GGA-PBEsol predicts that FeMn2Te4 (C2/m) has a density of states within about 0.2 eV of the Fermi level of 0.725 states/eV per atom, a spin polarisation near the Fermi level of -18.68 % and a largest spin moment on one atom of 3.161 μB. HSE gives Pd2 Pt1 Yb1 (No. 123) (-1.6% biaxial strain in the (001) plane) (remark: doubtful: the average over energy may be far from the value at the Fermi level itself, and can even change the other way) a density of states within about 0.2 eV of the Fermi level of 1.094 states/eV per atom. LDA gives RuNiCo4 (C2/m) a density of states within about 0.2 eV of the Fermi level of 1.813 states/eV per atom, a spin polarisation near the Fermi level of -37.01 % and a largest spin moment on one atom of 1.654 μB. r²SCAN predicts that Pb5Ge2Sn3 (Imm2) (+2% biaxial strain in the (010) plane, other dimensions held) has a density of states within about 0.2 eV of the Fermi level of 0.215 states/eV per atom, an energy relative to the unstrained cell of 6.860 meV/atom and a mean in-plane stress, positive in tension of 1.579 GPa. GGA-PBEsol predicts that TaRe2Ga (P4/mmm) (on the lattice of TaMn2Ga) has a density of states within about 0.2 eV of the Fermi level of 0.675 states/eV per atom and a mean Fermi velocity of 5.309 10⁵ m/s. vdW-DF-C09 predicts that Sr2FeIr4Ge3 (P-4m2) (+1.5% uniaxial strain along [110]) has a density of states within about 0.2 eV of the Fermi level of 0.566 states/eV per atom, a spin polarisation near the Fermi level of -33.58 % and a largest spin moment on one atom of 2.802 μB. r²SCAN gives Al1 Pd7 (No. 139) (+0.8% biaxial strain in the (001) plane) a density of states within about 0.2 eV of the Fermi level of 1.063 states/eV per atom and a mean in-plane stress, positive in tension of 1.041 GPa. OFR2 predicts that PtTe2 (P-3m1) (-2% biaxial strain in the (0001) plane) has a density of states within about 0.2 eV of the Fermi level of 0.425 states/eV per atom, a mean Fermi velocity of 5.245 10⁵ m/s, an energy relative to the unstrained cell of 10.64 meV/atom and a mean in-plane stress, positive in tension of -3.481 GPa. rMGGAC gives As1 Cu1 Hf1 Si1 (No. 129) (+1.5% shear strain between [001] and [100]) (remark: doubtful: the run may have ended in a false, metastable or unconverged electronic or spin state) a density of states within about 0.2 eV of the Fermi level of 0.152 states/eV per atom. r2SCAN+rVV10 gives Ge3 Te4 (No. 166) (remark: doubtful) a density of states within about 0.2 eV of the Fermi level of 0.493 states/eV per atom. HSE12 gives Cu4 Si1 (No. 87) (+1% uniaxial strain along [110], other dimensions held) a density of states within about 0.2 eV of the Fermi level of 0.163 states/eV per atom. GGA-PBEsol gives Mg1 Ru4 Ti3 (No. 166) (+2% biaxial strain in the (0001) plane) a density of states within about 0.2 eV of the Fermi level of 0.628 states/eV per atom, an energy relative to the unstrained cell of 10.42 meV/atom and a mean in-plane stress, positive in tension of 5.932 GPa.